DFT results

C2 Ge1 N2 S2 (P-1); r2SCAN+rVV10; me* 0.94 m₀
Cs4TeSeS4 (Cm); r2SCAN; me* 0.63 m₀
ordered ZnSe0.5Te0.5 (P3m1); PBEsol; me* 0.09 m₀
ordered Cd0.4Mg0.6S0.2Se0.8 (R3m); r2SCAN+rVV10; me* 0.18 m₀
Pb2Cd2S3Te (Pm); r2SCAN+SOC; me* 0.29 m₀
K3NaTe2 (P-4m2); optB88-vdW; me* 0.26 m₀
Pb5S2Se2Te (R3m); LDA (remark: doubtful); me* 0.13 m₀
In2 S2 Se2 Zn1 (C2); LDA; me* 0.13 m₀
Al3 Ga2 In1 P6 (P3m1); r2SCAN; me* 0.31 m₀
Mg1 Pb3 S3 Se1 (R3m); r2SCAN; me* 0.28 m₀
Sc2 Se4 Sn1 (R-3m); rVV10; me* 1.95 m₀
Be1 Se1 Sn1 Te1 (P63mc); rVV10; me* 0.44 m₀
Cl2 S1 Sr2 (R-3m); r2SCAN+D4; me* 0.72 m₀
Be5 Ca1 P4 (P-3m1); HSE06; me* 0.49 m₀
Hg1 I4 In1 Sn1 Tl1 (Cm); PBEsol; me* 0.26 m₀
ordered Rb0.5Li0.5NaSe0.5S0.5 (Imm2); HSE06; me* 0.31 m₀
Be1 Te2 Zn1 (P3m1); optPBE-vdW (remark: doubtful); me* 0.15 m₀
KRb3Br2Cl2F4 (Amm2); r2SCAN+D3(BJ)-ATM; me* 1.47 m₀
ordered Ga0.2Al0.8As0.8Sb0.2 (Imm2); LDA; me* 0.09 m₀
Cu1 Rb5 Sb2 (R-3m); r2SCAN+D3(BJ); me* 0.21 m₀
HgMg3TeSe3 (R3m); LAK; me* 0.18 m₀
ordered LiMg0.5Zn0.5N (R3m); optB88-vdW; me* 0.17 m₀
LiCuAl2O4 (R-3m), 1 + 1 superlattice; rSCAN; me* 0.56 m₀
In4AlAs4Sb (R3m); r2SCAN (remark: doubtful: the gap is so narrow that the bands may be inverted); me* 0.02 m₀